Relaxed structures from a DFT study of the reaction O-GaEt2* + O3 → O-GaEt(OOOEt)* (oxidant's insertion; following O-H* + GaEt3 → O-GaEt2* + C2H6; the grafted Ga is bonded to one O and one OH of the surface) on α-cristobalite SiO2(101) with 4.9 single silanols per nm²

They can include metastable forms and reference structures, such as a clean host or a free molecule. Learned potentials proposed many of the starting structures, and made any amorphous part.

A slab (C4GaH25O67Si32), relaxed in r2SCAN+rVV10 with the first 40 atoms held:
129
Lattice="12.8567 0 0 -2.0524 12.6918 0 0 0 25" pbc="T T F"
H 7.08 2.814 6
H 3.353 5.987 6
H -0.375 9.16 6
H 8.755 12.333 6
H 1.73 0.184 6.474
H 10.859 3.357 6.474
H 7.132 6.53 6.474
H 3.405 9.703 6.474
O 5.86 1.102 7.332
O 2.133 4.275 7.332
O 11.262 7.448 7.332
O 7.535 10.621 7.332
Si 6.589 2.542 7.355
Si 2.862 5.715 7.355
Si -0.866 8.888 7.355
Si 8.264 12.061 7.355
Si 2.254 0.294 7.843
O 9.266 0.518 7.774
Si 11.383 3.467 7.843
O 5.539 3.691 7.774
Si 7.656 6.64 7.843
O 1.812 6.864 7.774
Si 3.929 9.813 7.843
O 10.942 10.037 7.774
O 0 2.816 7.898
O 9.129 5.989 7.898
O 5.402 9.162 7.898
O 1.675 12.335 7.898
Si 5.232 0.017 8.345
O 2.383 1.84 8.29
Si 1.505 3.19 8.345
O 11.512 5.013 8.29
Si 10.634 6.363 8.345
O 7.785 8.186 8.29
Si 6.907 9.536 8.345
O 4.058 11.358 8.29
O 7.806 2.577 8.414
O 4.078 5.75 8.414
O 0.351 8.923 8.414
O 9.48 12.096 8.414
Si 9.106 1.719 8.851
O 10.407 2.675 8.864
Si 5.375 4.892 8.858
O 6.68 5.844 8.864
Si 1.648 8.066 8.85
O 2.955 9.017 8.865
Si 10.783 11.239 8.851
O -0.775 12.198 8.862
O 5.274 0.665 9.819
O 1.529 3.838 9.821
O 10.625 6.993 9.832
O 6.936 10.153 9.835
O 8.923 1.135 10.349
O 1.426 7.501 10.346
O 5.167 4.327 10.358
O 10.613 10.668 10.351
Si 4.58 0.395 11.243
O 0.054 2.188 11.223
O 1.771 11.662 11.195
Si 0.854 3.596 11.26
O 9.184 5.366 11.309
Si 9.975 6.78 11.293
O 5.506 8.476 11.278
Si 6.285 9.891 11.283
O 3.556 1.595 11.574
O -0.152 4.807 11.605
O 8.979 8.003 11.641
O 5.254 11.108 11.594
Si 9.407 1.36 11.879
Si 5.642 4.51 11.899
Si 1.926 7.701 11.871
Si -1.749 10.897 11.877
O 10.875 0.749 12.141
O 7.113 3.886 12.108
O 3.388 7.052 12.062
O -0.286 10.276 12.136
O -1.632 12.47 12.234
O 9.5 2.922 12.25
O 5.75 6.065 12.315
O 2.07 9.258 12.272
O 5.748 0.419 12.377
Si 12.422 1.139 12.365
O 2.014 3.587 12.389
Si 8.646 4.29 12.402
O 11.16 6.796 12.394
Si 4.917 7.447 12.398
O 7.43 9.949 12.421
Si 1.267 10.662 12.387
Si 3.325 2.705 12.733
Si 5.031 12.271 12.683
O 8.354 0.554 12.823
O 4.599 3.693 12.838
Si -0.385 5.927 12.754
O 0.885 6.927 12.84
Si 8.789 9.137 12.793
O 10.043 10.151 12.833
O -0.207 1.821 13.828
O 5.138 8.129 13.846
O 1.558 11.401 13.782
O 8.774 4.895 13.899
O 2.979 1.932 14.128
O 4.687 11.529 14.133
H 3.234 1 14.167
H 0.703 1.797 14.157
H 9.658 5.096 14.228
O -0.708 5.217 14.181
H -0.402 4.313 14.312
O 8.684 8.502 14.276
H 4.393 8.428 14.411
H 5.225 10.759 14.364
H 7.924 7.946 14.469
H 0.941 8.671 14.727
H 5.6 1.613 15.124
H 11.334 8.93 15.124
Ga 2.774 11.271 15.147
H -0.716 10.5 15.162
O 3.37 9.493 15.296
C 0.523 8.829 15.722
C -0.806 9.541 15.675
H 6.871 0.827 16.052
C 5.834 1.164 16.092
H 0.464 7.873 16.246
C 4.882 0.02 16.445
H 3.856 0.384 16.548
O 2.717 9.072 16.514
O 1.419 9.688 16.466
H -1.198 9.708 16.678
H 5.775 1.963 16.834
H 3.092 12.267 17.408
